Calculated properties

reaction CH₃CH₂C(O)CHCHCHC* + O* → CH₃CH₂C(O)CHCCHC* + OH* on the Ru(0001) surface | rev-vdW-DF2 | d$_{TS}$(C-H), breaking bond: 1.47 angstrom | d(H–O) at the transition state for the incipient bond: 1.24 angstrom | TS imaginary mode frequency with a frozen slab (absolute value): 1467 cm-1 | net adsorbate charge at the transition state from Bader analysis: -1.76 e | zero-point energy contribution to the forward activation barrier: -0.14 eV
cyclo[CCCH$_2$CHCHCCHCH](ads) + O(ads) → cyclo[CCCHCHCCHCHCH](ads) + OH(ads) on Rh(111) | rev-vdW-DF2 | d$_{TS}$(C-H), breaking bond: 1.40 angstrom | d(H–O) at the transition state for the incipient bond: 1.27 angstrom | TS imaginary mode frequency with a frozen slab (absolute value): 1530 cm-1 | net adsorbate charge at the transition state from Bader analysis: -1.06 e | zero-point energy contribution to the forward activation barrier: -0.15 eV
dissociation of adsorbed CH$_3$CH$_2$CHC into adsorbed CH$_3$CHCHC and H on the Ni/Si-terminated NiSi(111) surface | rev-vdW-DF2 | d$_{TS}$(C-H), breaking bond: 1.49 angstrom | TS imaginary mode frequency with a frozen slab (absolute value): 813 cm-1 | net adsorbate charge at the transition state from Bader analysis: -1.62 e | zero-point energy contribution to the forward activation barrier: -0.17 eV
bond scission of adsorbed CH$_2$C that gives CHC* and H* on platinum (111) | rev-vdW-DF2 | d$_{TS}$(C-H), breaking bond: 1.70 angstrom | TS imaginary mode frequency with a frozen slab (absolute value): 876 cm-1 | net adsorbate charge at the transition state from Bader analysis: -0.17 e | zero-point energy contribution to the forward activation barrier: -0.21 eV
conversion of the ring species cyclo[CH(CH$_2$CH$_3$)CH$_2$CH$_2$CH$_2$CH$_2$CH$_2$]* to cyclo[C(CH$_2$CH$_3$)CH$_2$CH$_2$CH$_2$CH$_2$CH$_2$]* with release of H* onto Mo(111) | rev-vdW-DF2 | d$_{TS}$(C-H), breaking bond: 1.55 angstrom | TS imaginary mode frequency with a frozen slab (absolute value): 842 cm-1 | net adsorbate charge at the transition state from Bader analysis: -0.36 e | zero-point energy contribution to the forward activation barrier: -0.18 eV
dissociation of adsorbed CH$_3$CH(CH$_2$)NC(CH$_3$)N into adsorbed CH$_3$C(N)NCH(CH$_2$)CH$_2$ and H on the Al/Co-terminated CoAl(110) surface | rev-vdW-DF2 | d$_{TS}$(C-H), breaking bond: 1.52 angstrom | TS imaginary mode frequency with a frozen slab (absolute value): 872 cm-1 | net adsorbate charge at the transition state from Bader analysis: -2.26 e | zero-point energy contribution to the forward activation barrier: -0.18 eV
bond scission of adsorbed CHCHCHCHC(CH)O that gives CHCHCHCHC(C)O* and H* on iridium (211) | rev-vdW-DF2 | d$_{TS}$(C-H), breaking bond: 1.39 angstrom | TS imaginary mode frequency with a frozen slab (absolute value): 662 cm-1 | net adsorbate charge at the transition state from Bader analysis: -0.79 e | zero-point energy contribution to the forward activation barrier: -0.16 eV
*CHCHCHC → *CHCHCC + *H on CoSi$_2$(111) (Si-terminated) | rev-vdW-DF2 | d$_{TS}$(C-H), breaking bond: 1.58 angstrom | TS imaginary mode frequency with a frozen slab (absolute value): 961 cm-1 | net adsorbate charge at the transition state from Bader analysis: -1.99 e | zero-point energy contribution to the forward activation barrier: -0.18 eV
reaction Ni(dmap)* → Ni(CH3N(CH2)CH2CH(CH3)O)* + H* on Ni-terminated δ-Ni2Si(100) (axes b < a < c), dmap: 1-dimethylamino-2-propoxide | rev-vdW-DF2 (remark: the barrier may be too low, as DFT didn't follow the whole path) | d$_{TS}$(C-H), breaking bond: 1.51 angstrom | TS imaginary mode frequency with a frozen slab (absolute value): 786 cm-1 | net adsorbate charge at the transition state from Bader analysis: -0.53 e | zero-point energy contribution to the forward activation barrier: -0.18 eV
reaction Cu(hfac)* → Cu(CF3C(O)CC(CF3)O)* + H* on Cu(111), hfac: hexafluoroacetylacetonate | rev-vdW-DF2 | d$_{TS}$(C-H), breaking bond: 1.90 angstrom | TS imaginary mode frequency with a frozen slab (absolute value): 955 cm-1 | net adsorbate charge at the transition state from Bader analysis: -0.67 e | zero-point energy contribution to the forward activation barrier: -0.26 eV
dissociation of adsorbed CH$_3$C(CH$_2$)NC(CH$_3$)N into adsorbed CH$_3$C(CH)NC(CH$_3$)N and H on the Al/Ni-terminated NiAl(110) surface | rev-vdW-DF2 | d$_{TS}$(C-H), breaking bond: 1.62 angstrom | TS imaginary mode frequency with a frozen slab (absolute value): 840 cm-1 | net adsorbate charge at the transition state from Bader analysis: -2.00 e | zero-point energy contribution to the forward activation barrier: -0.14 eV
dissociation of adsorbed CH$_3$CCCCH$_3$ into adsorbed CH$_3$CCCCH$_2$ and H on the Al/Rh-terminated RhAl(110) surface | rev-vdW-DF2 | d$_{TS}$(C-H), breaking bond: 1.62 angstrom | TS imaginary mode frequency with a frozen slab (absolute value): 825 cm-1 | net adsorbate charge at the transition state from Bader analysis: -1.24 e | zero-point energy contribution to the forward activation barrier: -0.14 eV
breakup of surface-bound CH$_3$CH$_2$CH$_2$ into surface-bound CH$_3$CHCH$_2$ and H fragments on (021)-oriented, Si-terminated C49 TiSi$_2$ (crystal axes chosen so that a < c < b) | rev-vdW-DF2 | d$_{TS}$(C-H), breaking bond: 1.92 angstrom | TS imaginary mode frequency with a frozen slab (absolute value): 449 cm-1 | net adsorbate charge at the transition state from Bader analysis: -1.36 e | zero-point energy contribution to the forward activation barrier: -0.20 eV
step in which adsorbed CH$_3$C(O)O and adsorbed O react to give adsorbed CH$_2$C(O)O and adsorbed OH on Ni(111) | rev-vdW-DF2 (remark: the barrier may be too low, as DFT didn't follow the whole path) | d$_{TS}$(C-H), breaking bond: 2.76 angstrom | d(H–O) at the transition state for the incipient bond: 0.98 angstrom | TS imaginary mode frequency with a frozen slab (absolute value): 26 cm-1 | net adsorbate charge at the transition state from Bader analysis: -1.48 e | zero-point energy contribution to the forward activation barrier: -0.08 eV
reaction cyclo[CH2CH2CH2CHCHCH]* → chd* + H* on Si-terminated tetragonal MoSi2(112), chd: 1,3-cyclohexadiene | rev-vdW-DF2 (remark: the barrier may be too low, as DFT didn't follow the whole path) | d$_{TS}$(C-H), breaking bond: 1.84 angstrom | TS imaginary mode frequency with a frozen slab (absolute value): 328 cm-1 | net adsorbate charge at the transition state from Bader analysis: -0.84 e | zero-point energy contribution to the forward activation barrier: -0.17 eV
loss of one H atom from adsorbed CH$_3$C(CH$_2$)CH$_3$ to the surface, forming CH$_3$C(CH$_2$)CH$_2$* and H*, on Al-terminated CuAl$_2$(001) (θ phase) | rev-vdW-DF2 | d$_{TS}$(C-H), breaking bond: 1.62 angstrom | TS imaginary mode frequency with a frozen slab (absolute value): 629 cm-1 | net adsorbate charge at the transition state from Bader analysis: -0.97 e | zero-point energy contribution to the forward activation barrier: -0.16 eV